Computed values

Crystal	Space group	System	Method	Remark	Result
the gas-phase reaction AuMe3(PMe3) + H2O → AuMe2(OH)(PMe3) + CH4	-	-	transition-state theory on PBE0-D3(BJ)	not checked against measurements; the barrier from the reactants' complex may be much higher	log10(k′/s⁻¹), with k′ the pseudo-first-order rate constant at 100 Pa co-reactant and 200 °C -11.8; log10(k′/s⁻¹), with k′ the pseudo-first-order rate constant at 100 Pa co-reactant and 300 °C -9.2; log10(k′/s⁻¹), with k′ the pseudo-first-order rate constant at 100 Pa co-reactant and 400 °C -7.4
α-cristobalite SiO2(101) with 4.9 NH2 per nm²	-	reaction N-H* + SiMe3(NMe2) → N-SiMe3* + HNMe2 (SiMe3(NMe2) = (dimethylamino)trimethylsilane), 1.63 nm² cell	optB88-vdW//r²SCAN+rVV10	not checked against measurements; the slab has a lower form; the surface is metastable, as it has a lower form	reaction energy to the adsorbed products, relative to the separated reactants -1.00 eV; ΔE$_{rxn}$ (separated reactants → separated products) -0.50 eV; E$_{des}$ of the gaseous product 0.50 eV
Mo	-	r2SCAN-relaxed structure	PBEsol + Boltzmann transport with a constant mean free path	the same calculation in r2SCAN missed its lab check; the mean Hall coefficient's sign depends on the scattering that is assumed	low-field ordinary Hall constant at 295 K (positive if hole-like) -0.036 ×10⁻¹⁰ m³/C
a-Al$_{2}$O$_{3}$ with F coverage of 7.2 nm⁻²	-	Al atom (bonded to 2 C, and to F of the surface) of intact adsorbed AlMe3, coverage = 0.90/nm2	PBEsol ΔSCF on r²SCAN+rVV10 geometries	not checked against measurements; one small patch, and a learned potential made the glass; the surface is metastable, as it has a lower form; partly dissociated, with a bond stretched by over 18%; at best metastable, as a reacted form is lower; a bond of the surface opens	Al 2p3/2 BE shift from Al bound to 3 C in gas-phase TMA 1.19 eV
iPr-dad adsorbed on Co/Si-terminated CoSi(100)	-	iPr-dad: 1,4-diisopropyl-1,4-diazabutadiene	rev-vdW-DF2	this method missed its lab check	adsorption energy (negative values indicate binding) -2.80 eV; formation energy referenced to gas-phase CH$_{4}$, NH$_{3}$ and H$_{2}$ 5.50 eV
H-loss channel forming CClI$_{2}$⁻ in DEA to gaseous CHClI$_{2}$	-	-	r²SCAN-D4//ωB97X-D3(BJ)	not checked against measurements	E$_{th}$ (thermochemical, 0 K) 1.36 eV
beta-Si3N4	P63/m	interstitial O next to interstitial O, charge -2, C1 symmetry	RPBE at r²SCAN's lattice	the defect has a further local mode, which wasn't calculated	mean bond length d_O–Si over 2 bonds of the defect O whose shortest bond to Si is the longer of the two 1.678 Å; shortest O–Si bond length at the defect 1.622 Å; N–N bond length at the defect 1.445 Å
cleavage of chlorine from surface-bound SiCl$_{3}$F, with SiCl$_{2}$F and Cl both staying adsorbed, on tetragonal MoSi$_{2}$(112) terminated by silicon	-	-	harmonic transition-state theory on RPBE//rev-vdW-DF2	-	log10 of the site-normalized backward rate constant in s⁻¹ at unit coverages, 300 °C -5.7; log10 of the reaction probability per gas-surface collision at 300 °C -12.8
CF$_{2}$O* → CFO* + F* on Rh(111)	-	-	RPBE//rev-vdW-DF2	no saddle was found on the path; the reactant is unbound in this method, so this means little	E$_{max}$(proposed path) − E(adsorbed reactant) 0.07 eV
hydrolysis of the Ge–Sn bond in the GeSn cluster model Ge(OH)$_{3}$-SnH$_{3}$ by H2O in aqueous solution	-	microsolvated by 3 additional waters, in pure water, associative channel	PBE0-D3(BJ)/SMD//B3LYP-D4	this method missed its lab check; the change with temperature is unreliable	lg(k/s⁻¹) per bond from Eyring theory in pure H2O at 80 °C -7.3; lg(k/s⁻¹) per bond from Eyring theory in pure H2O at 160 °C -5.1
gaseous BH2(NEt2)⁺	-	doublet, cation of: (diethylamino)borane	ωB97X-D3(BJ)	-	distance between the central B atom and a coordinating H atom 1.190 Å; d(B–N) 1.479 Å; H-B-H bond angle 126 °; angle subtended at B by H and N 117 °
a-InGaZnO$_{4}$ (cooling rate 3 K/ps)	-	Zn atom (bonded to 4 O; 3.79 Å from the defect) at an O vacancy holding one H (charge -1; as H on metal; the missing O was bonded to 3 Ga; nearest metals Ga at 1.9 Å, Ga at 2.4 Å, Ga at 2.5 Å, Ga at 2.7 Å and Zn at 3.4 Å)	HSE06 on r²SCAN geometries	such values missed their lab check; a learned potential made the glass; it may ionize in a larger cell; metals trap two of the electrons, and in HSE06 such forms are almost never as stable as charge +1; the sign means little, as η is near 1	electric quadrupole interaction constant C_Q(⁶⁷Zn) -14.0 MHz
H-covered Si(100)-p(2×1) with all dimers doubly occupied (one H per dimer Si)	-	N atom (in C4H13N2Si; bonded to 2 C and Si; one of 2 alike) of the adsorbed product of the step Si-H* + SiH(NMe2)3 → Si-SiH(NMe2)2* + HNMe2, coverage = 0.85/nm2	PBEsol ΔSCF on r²SCAN+rVV10 geometries	not checked against measurements; the product may have lower forms	shift in nitrogen 1s binding energy from that of nitrogen bonded to 2 C and Si in tris(dimethylamino)silane vapour -0.89 eV
amorphous HfO$_{2}$ with 6.7 OH/nm²	-	reaction [CHO2]* + HfCp(NMe2)3 → NMe2* + [CHO2]Hf(C5H5)(NMe2)2* (HfCp(NMe2)3 = (cyclopentadienyl)tris(dimethylamido)hafnium) at a full inhibitor layer of HCOOH (bound by HCOOH + OH* → CHO2* + H2O; 6.7 per nm²), less one molecule per cell,, 1.19 nm² periodic slab, gas held at 10 Pa	transition-state theory on rev-vdW-DF2//r²SCAN+rVV10	not checked against measurements; from a constrained structure, not a true saddle; one patch of a glass that a learned potential made; the product can fall back, so it assumes a further step that takes 1 s; the top may be a constrained point on the way into the layer; with estimated vibrations	lg(r$_{net}$ / s⁻¹) per site, competing pathways excluded, T = 150 °C -8.0; lg(r$_{net}$ / s⁻¹) per site, competing pathways excluded, T = 250 °C -10.4; lg(r$_{net}$ / s⁻¹) per site, competing pathways excluded, T = 350 °C -11.9
gas-phase reaction BCl2(NHiPr) → BCl2(NH2) + propene	-	-	CCSD(T)//PBE0-D3(BJ)	not checked against measurements	298 K reaction enthalpy 74.8 kJ/mol
deposition of ruthenium on Ru(0001) by thermal ALD cycles of Ru(CH$_{2}$CHCH$_{2}$)$_{2}$(1,5-C8H12)/N$_{2}$O	-	doses: 10 Pa for 2 s then 100 Pa for 10 s, with 5 s purges, cod: 1,5-cyclooctadiene	a mean-field microkinetic model on RPBE//rev-vdW-DF2 (worse than guessing on published processes)	this model missed its lab check; the model has no sink for the precursor's carbon, so any that stays limits growth; no growth of Ru; that may be false, as this functional puts deposition too far uphill	net growth per cycle of ruthenium at a deposition temperature of 100 °C 0.00 atoms/nm²; net growth per cycle of ruthenium at a deposition temperature of 200 °C 0.00 atoms/nm²; net growth per cycle of ruthenium at a deposition temperature of 300 °C 0.00 atoms/nm²; net growth per cycle of ruthenium at a deposition temperature of 400 °C -0.012 atoms/nm²
free-standing (101) slab of polar orthorhombic (Pca21) ZrO$_{2}$ with 8 cation layers	-	polarization axis c, +1.5% applied biaxial strain, 1 OH⁻ bound to the positively poled surface and as many H⁺ to the negatively poled one per 38 Å² cell	r²SCAN+rVV10	not checked against measurements	mean cation–anion bond length in cation layer 7 (numbered from the positively polarized face) 2.150 Å; mean cation–anion bond length in cation layer 8 (numbered from the positively polarized face) 2.079 Å
Bi-doped Pbcn Hf$_{0.5}$Zr$_{0.5}$O$_{2}$ (12.5 cat.% Bi) with compensating O vacancies on 3.12% of O sites	-	stress-free, Hf$_{14}$Zr$_{14}$Bi$_{4}$O$_{62}$ SQS supercell, one configuration	r²SCAN+rVV10	-	unit-cell volume per cation site 37.05 Å^3
interstitial hydrogen close to the interface of SiO$_{2}$ with the (001) face of silicon (model 2)	-	d = 0.4 Å into Si from interface 2, 2-fold Si coordination for q = +1, 1-fold for q = -1	TASK	one site in one model; shallow levels aren't counted; its depth differs with its charge	stable charge state q for E$_{F}$ = E$_{V}$ (Si) 1 e; thermodynamically stable charge state for E$_{F}$ at the Si CBM -1 e
polar orthorhombic (Pca21) ZrO2 with Al on 6.25% of the cation sites and compensating vacancies on 1.56% of the O sites	-	stress-free, one quasi-random Zr30Al2O63 cell, single domain, axis 1 the long one and 3 along the polarization as counted from fluorite	PBEsol	not checked against measurements; functionals disagree widely	piezoelectric coefficient e$_{33}$ -1.49 C m⁻²
AlN	-	Ge substituting for Al complexed with B substituting for Al, lowest-energy structure taken separately for each charge	DD-r²SCAN	not checked against measurements	minimum principal component of the elastic dipole tensor, charge state -1, Fermi level at the valence band maximum (positive for expansion) -3.1 eV; intermediate principal value of the force dipole tensor (elastic dipole, positive for dilation of the crystal) in the -1 charge state, E$_{F}$ at the valence band top -0.4 eV; most positive principal value of the elastic dipole tensor for charge state -1, Fermi level pinned at the VBM (positive for an expansive defect) 18.3 eV
single Cr atom on Se-deficient freestanding monolayer InSe, one Se atom removed from the top surface	-	-	r²SCAN+rVV10	this method missed its lab check	adsorption energy at the most stable site, relative to the isolated atom (positive = bound) 2.58 eV; transition-state energy for penetration relative to the free atom -1.34 eV; formation energy at the most stable site, referenced to bulk Cr 1.17 eV; saddle-point energy for Cr permeation through the sheet, relative to bulk Cr 2.40 eV; energy at the most stable site relative to an adatom on the pristine sheet -1.19 eV; energy of the penetration transition state referenced to the adatom on the pristine sheet 0.05 eV
rhombohedral Pb$_{2}$ZrTiO$_{6}$	#160	Ru substituting for Ti	r²SCAN	-	net atomic charge of Ru from Bader analysis, defect charge state +4 2.40 e; net atomic charge of Ru from Bader analysis, defect charge state +3 2.34 e; net atomic charge of Ru from Bader analysis, defect charge state +2 2.28 e; net atomic charge of Ru from Bader analysis, defect charge state +1 2.18 e; net atomic charge of Ru from Bader analysis, defect charge state 0 1.92 e; net atomic charge of Ru from Bader analysis, defect charge state -1 1.60 e
cyclo[C(CH$_{2}$CH$_{3}$)CH$_{2}$CH$_{2}$CH$_{2}$CH] surface species on cobalt (0001)	-	-	rev-vdW-DF2	-	ΔZPVE on adsorption -0.08 eV; q$_{ads}$ (Bader) -0.36 e; change in work function due to adsorption of one adsorbate per 0.85 nm² -1.27 eV; top harmonic vibrational frequency of the adsorbed species 3008 cm-1
Si-Si scission by HCl(aq) (Si model cluster: Si(OH)$_{3}$-SiH$_{3}$)	-	3 additional explicit water molecules, 1 M preassociated etchant, direct pathway without adduct formation	DLPNO-CCSD(T)/CBS//B3LYP-D4 plus ωB97M-V/SMD solvation	this method missed its lab check	maximum Gibbs energy rise from the reactants or any minimum to a later transition state at 25 °C 129.8 kJ/mol; log10 of the Eyring rate constant per bond (s⁻¹) at 25 °C and 1 M preassociated etchant -9.9
Cu	Fm-3m	interstitial P, most stable site, P taken from P2 gas	r²SCAN+rVV10 on rescaled r²SCAN geometries	not checked against measurements	energy of solution ΔE$_{sol}$ (ZPE not included) 1.41 eV; ZPE-corrected solution energy (ZPE from r2SCAN) 1.45 eV
a-InGaZnO (In:Ga:Zn = 5:1:3)	-	O atom (neighbours Zn at 2.05 Å (which has 4 O), In at 2.15 Å (6 O), In at 2.21 Å (5 O), In at 2.27 Å (6 O); 2.4 Å from the defect) at an O vacancy (charge +2; the missing O was bonded to 4 In; nearest metals In at 2.2 Å, In at 2.4 Å, In at 2.4 Å, In at 2.4 Å and Zn at 3.6 Å), 1 eV broadening, energies calibrated against the measured ZnO peak	LAK with a full core hole on r²SCAN geometries	such values missed their lab check; a learned potential made the glass	photon energy at which the O K-edge absorption cross section first reaches 0.25 Mb 531.72 eV; O K-edge XAS intensity-weighted average energy (IWAE, 528–548 eV) 537.86 eV; energy of the 1st of 3 peaks in the oxygen K-edge X-ray absorption spectrum 533.5 eV; absorption peak position E$_{peak}$ at the O K edge (peak 2 of 3) 537.7 eV; E$_{peak}$ (O K-edge absorption, peak 3 of 3) 546.6 eV
stack of HfO2/SiO2 on Si0.75Ge0.25(001) strained to Si	-	interface 4, the lower (001) face of Si0.75Ge0.25 against SiO2	TASK	one small model of the interface; the alloy is an ordered stand-in; the same calculation in HSE06 missed its lab check	valence band edge of Si$_{0.75}$Ge$_{0.25}$ relative to that of amorphous SiO$_{2}$ 3.86 eV; conduction band offset (CBO) of amorphous SiO$_{2}$ relative to Si$_{0.75}$Ge$_{0.25}$, positive if the amorphous SiO$_{2}$ CBM is higher 3.80 eV
SiC (4H polytype, (0001) surface, one H bound to each top Si)	-	tetrakis(dimethylamido)hafnium adsorbed, simulation cell cross-section 0.98 nm²	optB88-vdW//r²SCAN+rVV10	not checked against measurements; on the hexagonally stacked one of this polytype's two terraces	non-dissociative adsorption energy (negative if bound) -0.83 eV
one Li atom on free-standing graphene with a divacancy whose 4 rim atoms are each terminated by one H	-	at the energy maximum along the penetration reaction coordinate	r²SCAN+rVV10	the spin state depends on the k-mesh	Hirshfeld-partitioned spin magnetization on Li 0.02 μ_B; total magnetisation 0.99 μ_B
substitutional Si_(1−x)Tl_x (Fd-3m, x = 3.12%, [Tl] = 1.5×10²¹ cm⁻³)	-	periodically repeated neutral dopants, lattice constants fixed at the undoped r2SCAN values, no SOC	HSE06 on r²SCAN geometries	not checked against measurements	band-unfolding weight on the Fermi surface 59 %; projection of the band onto Tl atoms at the Fermi surface 14 %; contribution of the replaced host atom to the band at the Fermi surface before doping 3.1 %
gaseous Mo(acac)2⁺	-	cation of: bis(acetylacetonato)molybdenum	ωB97M-V//ωB97X-D3(BJ)	-	ground-state multiplicity 4